First-principles data

r2SCAN + T-matrix and Boltzmann transport run on 4H-SiC, Ta_Si, 4H structure, k site of the Si sublattice, defect charge +1, phonon-carrier scattering excluded, isotropic average (remark: this method missed its lab check on dopants that give free carriers; the defect's scattering is probably a little low; rough, as it's largely extrapolated to long waves) finished: κL at 300 K with 1 × 10²¹ defects/cm³ = 39.2 W/m·K